First-principles data

gas-phase protolysis Pt(CH3)2(cod) + HCOOH → Pt(HCOO)(CH3)(cod) + CH4, cod: 1,5-cyclooctadiene by ωB97X-D3(BJ) => ΔS‡ (298 K, 1 bar, singlet path, vs. separated reactants) -170.0 J/(mol K), ZPE correction to the singlet barrier height measured from the isolated reactants -8.3 kJ/mol
thallium copper sulfide (TlCu₄S₃) (space group P4/mmm), r2SCAN structure by PBEsol + Boltzmann transport with a constant mean free path (remark: the same calculation in r2SCAN missed its lab check; so anisotropic that a polycrystal's value can lie far from the mean) => initial slope dρ_H/dB of the ordinary Hall resistivity for B ∥ a at 295 K (negative if electron-like) 6.05 ×10⁻¹⁰ m³/C, normal Hall coefficient at 295 K in a weak magnetic field parallel to c (negative for n-type conduction) 7.55 ×10⁻¹⁰ m³/C, direction-averaged ordinary low-field Hall coefficient R_H at 295 K (negative for electrons) 6.55 ×10⁻¹⁰ m³/C
β-Ga₂O₃, Li–N complex (LiGa–NO), charge 0, at a 6-fold site of Ga and a 3-fold site of O, C1 symmetry, local vibrational mode: the only one, mainly a stretch of O-N by HSE06 at r2SCAN's lattice (remark: its lab check passed, but had no case like this) => ω_harm 1157 cm⁻¹
gaseous CuCl(thf), thf: tetrahydrofuran by PBE0-D3(BJ) => dipole moment 9.43 D, energy of the highest occupied molecular orbital -6.47 eV, theoretical E_gap (HOMO-LUMO) 5.71 eV, zero-point vibrational correction 316.4 kJ/mol, standard molar entropy S°_m(298 K) 395 J/(mol K), harmonic wavenumber of the strongest infrared band 949 cm⁻¹
CH3C(CH)CH2 adsorbed on Al/Ir-terminated IrAl(110) by optB88-vdW//rev-vdW-DF2 (remark: the same calculation in rev-vdW-DF2 missed its lab check) => energy of formation from CH₄(g) and H₂(g) 3.22 eV
vacant Ca site on the Ca-terminated (100) facet of Al₂Ca in the C15 structure, ideal cut, lowest-energy termination by r2SCAN (remark: not checked against measurements; this ideal face wouldn't be stable in equilibrium) => effective formation energy with chemical potentials set by the stoichiometric bulk crystal at 300 °C 0.04 eV
bare noncrystalline Al₂O₃, HfCl4 adsorbed, 1.11 nm² cell by transition-state theory on optB88-vdW//r2SCAN+rVV10 (remark: not checked against measurements; one patch of a glass that a learned potential made) => Arrhenius activation energy of molecular desorption at 250 °C 2.77 eV, log10 of the molecular desorption rate constant in s⁻¹ at 150 °C -15.4, log10 of the molecular desorption rate constant in s⁻¹ at 250 °C -9.0, log10 of the molecular desorption rate constant in s⁻¹ at 350 °C -4.8, log10 of the molecular desorption rate constant in s⁻¹ at 450 °C -1.7
the gas-phase reaction GaMe(NH2)2 → Ga(NH2)2 + Me by a collision-limit estimate on r2SCAN-D4//PBE0-D3(BJ) (remark: not checked against measurements; a structure keeps a stray imaginary mode) => log₁₀ of the upper-bound high-pressure-limit rate coefficient in s⁻¹ at 200 °C -16.0, log₁₀ of the upper-bound high-pressure-limit rate coefficient in s⁻¹ at 300 °C -10.2, log₁₀ of the upper-bound high-pressure-limit rate coefficient in s⁻¹ at 400 °C -6.0
reaction CoCl* → Co* + Cl* on Co/Si-terminated CoSi(100) precovered with 15.4 Si per nm², 1.17 nm² cell by optB88-vdW//rev-vdW-DF2 (remark: this method puts whole depositions too far uphill; the surface itself rearranges; the layer rearranges into a higher form than its reference, and a lower one may exist) => reaction energy E_rxn, non-interacting separate adsorbates -1.28 eV
alpha-GaN, Ge atom occupying a N lattice site (GeN), charge -1 by r2SCAN (remark: such values missed their lab check, which had only other elements) => initial-state E_B(defective) − E_B(pristine) for Ga 2p, averaged over 4 atoms 2.2 Å from the defect center -0.64 eV, Ga 2p binding energy shift relative to defect-free bulk in the initial-state approximation (single atom 3.2 Å from the defect centre) -0.24 eV
Co(0001) whose terrace holds 4.8 F atoms per nm², etch step *CoF + *F → CoF2(g) (the Co is an adatom, and takes F from the terrace), 0.84 nm² cell by RPBE//r2SCAN+rVV10 (remark: not checked against measurements) => activation energy referenced to the starting configuration of the path 0.25 eV, reverse activation energy from the adsorbed products 0.27 eV
a-InGaZnO (In:Ga:Zn = 2:1:1), O atom (bonded to 2 In, 1 Ga and 1 Zn; 3.04 Å from the defect) at interstitial H (charge -1; as a hydroxyl; nearest metals In at 2.7 Å, In at 2.8 Å, In at 2.9 Å, Ga at 2.9 Å and Ga at 2.9 Å) by LAK on r2SCAN geometries (remark: such values missed their lab check; a learned potential made the glass; metals trap two of the electrons, and in HSE06 such forms are almost never as stable as charge +1; includes a lasting rearrangement of the glass) => ¹⁷O quadrupolar coupling constant C_Q -3.04 MHz
4H-SiC, O atom occupying a C lattice site (OC), in its lowest form at each charge by r2SCAN (remark: not checked against measurements) => P_min (q = 0), lowest principal value of the elastic dipole tensor P_ij (P > 0 for expansion) -8.1 eV, median of the three elastic dipole tensor eigenvalues for the defect with charge 0 (positive when the crystal tends to expand) 3.0 eV, largest eigenvalue of the defect force-dipole tensor at charge 0 (positive when the defect expands the lattice) 17.0 eV
electron-impact ion-pair formation from gas-phase GeF₂(OH) giving GeF(OH)⁺ and F⁻ by CCSD(T)//ωB97X-D3(BJ) (remark: not checked against measurements) => thermodynamic energy threshold E_thr at 0 K 10.25 eV
a-InGaZnO (In:Ga:Zn = 1:1:2), H atom (neighbours Zn at 1.64 Å (which has 3 O), Zn at 1.85 Å (4 O); nearest O at 2.53 and 2.61 Å) at interstitial H (charge -1; as H on metal; nearest metals Zn at 1.6 Å, Zn at 1.9 Å, Zn at 2.6 Å, Ga at 2.8 Å and Zn at 3.2 Å) by r2SCAN (remark: such values missed their lab check, which had only other elements; a learned potential made the glass; usually not the lowest form at this charge) => ²H quadrupole coupling constant C_Q 0.044 MHz, electric-field-gradient (EFG) asymmetry η 0.72
TiN(111) covered by 2/3 ML O + 1/3 ML OH, both on the N sites that continue the bulk lattice, surface Ti atom (bonded to 3 O, and to 2 F of the adsorbate; 1.0 Å above the adsorbate-free surface's top heavy atom) beside reacted XeF2 (split into Xe (with no bond to the surface) and 2 × F (on Ti)), coverage 1.08 per nm² by r2SCAN on r2SCAN+rVV10 geometries (remark: an idealized termination; other products may be lower) => Bader charge on Ti in the ground state 2.32 e, Bader charge of Ti with the core hole (hole charge included) 1.96 e